monoclinic EuAsO2Cl in P2_1/m | DFT-r2SCAN | europium electric field gradient (Vzz) 9.25 ×10²¹ V/m² | europium electric field gradient (EFG) asymmetry parameter 0.66 | magnitude of e²qQ/h at the Eu site 202 MHz | highest nuclear quadrupole resonance frequency of europium 56.5 MHz | arsenic electric field gradient (Vzz) -29.0 ×10²¹ V/m² | arsenic electric field gradient (EFG) asymmetry parameter 0.85
CaUTaO6 in P-31c | r2SCAN+U | m*h,∥c 40 mₑ
monoclinic lanthanum iron germanide (La2Fe3Ge5) in C2/m | DFT-r2SCAN | density of states at the Fermi energy 0.48 per eV per atom
ScCuZn11 in C2/m | DFT-r2SCAN | wavelength of the reflectance dip 570 nm | reflectance at the dip minimum 59 %
rhombohedral Mg-Pd-Sn compound Mg2Pd3Sn2 in R3m | DFT-r2SCAN | average Mg Bader charge 1.60 e | average Pd Bader charge -1.14 e | average Sn Bader charge 0.11 e
Ca2PdSn2 in C2/m | DFT-r2SCAN | total DOS at the Fermi energy calculated with SOC 0.38 per eV per atom
Na3Sc2V3O12 in Ia-3d | DFT-r2SCAN | formation enthalpy -2.89 eV/atom
Fr2SeCl6 in Fm-3m | r2SCAN+rVV10 | average Bader volume of Fr 39.3 Å3 | average Bader volume of Se 13.5 Å3 | average Bader volume of Cl 30.7 Å3
monoclinic Sc-Ag-Ga compound Sc6AgGa3 in P2_1/m | DFT-r2SCAN | Ga 4p orbital occupancy per atom 2.6 | Ga 4p-band center vs. EF (occupied states) -2.18 eV
Cs2RbBiF6 in Fm-3m | DFT-r2SCAN | average Bader volume of Cs 40.2 Å3 | average Bader volume of Rb 24.1 Å3 | average Bader volume of Bi 17.1 Å3 | average Bader volume of F 19.0 Å3
C22H12Cl2N2O in P-1 | r2SCAN+rVV10 shifted to the HSE06 gap | E_onset (direct absorption, α = 1/μm) 2.85 eV | calculated optical absorption onset relative to Eg 0.01 eV | E_onset (direct absorption, α = 10/μm) 2.92 eV | absorption coefficient at 589 nm from direct transitions 0.00 per μm | theoretical maximum power conversion efficiency of a 0.5 μm thick solar cell from direct absorption 3.7 %
orthorhombic potassium silver cadmium selenide (KAgCdSe2) in Cmme | r2SCAN+rVV10 | Se 4p orbital occupancy per atom 5.1 | mean energy of the filled selenium 4p states measured from the valence band edge -2.01 eV
Zr3Pt2 in P4/mbm | DFT-r2SCAN (remark: elastically unstable) | theoretical density 11.1 g cm⁻³
rhombohedral Ta-Nb-Ni compound TaNb6Ni6 in R-3m | DFT-r2SCAN | average Ta Bader charge 0.46 e | average Nb Bader charge 0.66 e | average Ni Bader charge -0.74 e
rhombohedral SnNb(PO4)3 in R3c | DFT-HSE06 | calculated smallest direct gap 4.75 eV | calculated band gap in the presence of spin-orbit coupling 4.70 eV | calculated minimum direct band gap with spin-orbit coupling 4.72 eV
triclinic cyclopentadienylzirconium tribromide (ZrC5H5Br3) in P-1 | r2SCAN + spin-orbit coupling | spin-orbit-induced spin splitting in the valence band 0.00 meV | α (VB spin splitting) 0.00 eV Å | spin-orbit-induced spin splitting in the conduction band 0.00 meV | spin-splitting strength α in the conduction band 0.00 eV Å
LaHSe in P63/mmc | DFT-r2SCAN | average Bader volume of La 20.5 Å3 | average Bader volume of H 8.6 Å3 | average Bader volume of Se 30.4 Å3
Y2Rh5Zn2In in P4/mbm | DFT-r2SCAN | Y 4d orbital occupancy per atom 2.0 | Y 4d-band center vs. EF (occupied states) -2.60 eV | Rh 4d orbital occupancy per atom 8.5 | Rh 4d-band center vs. EF (occupied states) -2.02 eV | Zn 3d orbital occupancy per atom 9.9 | Zn 3d-band center vs. EF (occupied states) -7.21 eV
FrAm(SeO4)2 in P-1 | DFT-r2SCAN | net magnetic moment μ 0.50 Bohr magnetons per atom
cubic chromium manganese cobalt germanide (CrMnCoGe) in F-43m | DFT-r2SCAN | bare Drude plasma energy 2.02 eV | first (lowest) plasmon energy 18.04 eV | absorptance averaged over the solar spectrum in the opaque limit 45 % | light transmittance τv of a 10 nm layer 15 % | average interband ε₂ between 800 and 2500 nm 27
tetragonal Cs2MnBr2Cl4 in I4/mmm | r2SCAN+U+rVV10 | dNN(Mn–Cl) 2.30 Å | dNN(Mn–Br) 2.49 Å | dNN(Cs–Cl) 3.61 Å
hexagonal Y4GaN2S in P-6m2 | DFT-r2SCAN | formation enthalpy -1.63 eV/atom
orthorhombic titanium oxide (Ti3O4) in Fmm2 | r2SCAN+U | hole effective mass along the a axis 1.3 mₑ | m*h,∥c 12 mₑ | b-axis hole effective mass 42 mₑ
orthorhombic magnesium platinum germanide (Mg3Pt4Ge4) in Immm | DFT-r2SCAN | average Bader volume of Mg 6.2 Å3 | average Bader volume of Pt 26.9 Å3 | average Bader volume of Ge 16.0 Å3